First-principles data

r²SCAN on HSE06 geometries gives a Zr substitutional on Al neighboring the N vacancy in wurtzite AlN [#186] (charge 0, spin 1, about Cs symmetry, nucleus: Al with 3 N at 1.90 to 1.92 Å, 2.93 Å from the atom with the most spin, mean of 2 alike) a ²⁷Al CQ of 3.54 MHz and an integrated spin magnetization in the atom's Voronoi volume of 0.197 electrons.
DD-PBE0 on HSE06 geometries gives a Hf substitutional on Al neighboring a Hf substitutional on Al in α-Al2O3 [#167] (charge +1, spin 1/2, about D3 symmetry, nucleus: Al with 6 O at 1.81 to 2.00 Å, 2.92 Å from the atom with the most spin, mean of 6 alike) a ²⁷Al CQ of 2.51 MHz and an integrated spin magnetization in the atom's Voronoi volume of 0.002 electrons.